Simulation summary

cubic iridium (Ir) in No. 225, (701) face, stepped surface with (100) terraces, unreconstructed by DFT (PBEsol) (remark: not checked against measurements) -> surface energy 3.4 J/m²
monoclinic hafnium oxide in No. 14, complex of a substitutional Sn impurity at the Hf site and H at an interstitial site (Sn_Hf–H_i), charge +1, C1 symmetry, local vibrational mode: the highest of 2, mainly a stretch of O-H by r2SCAN meta-GGA -> isotope shift of the harmonic wavenumber (D in place of the defect's H) -959.4 cm-1, harmonic H/D wavenumber ratio (D in place of the defect's H) 1.375, isotope shift of the harmonic wavenumber (¹⁸O in place of ¹⁶O at an O 0.98 Å from the defect's H) -11.0 cm-1